DFT results

With MS-B86bl, we obtain for ZrTaV4 (I212121) (remark: doubtful: it includes the strain energy of another functional's geometry) a ΔE relative to the Pmma configuration of 0.885 meV/atom.
With PBEsol, we obtain for InAl (Pmmn, #59) a ΔE relative to the Pmma configuration of -12.08 meV/atom.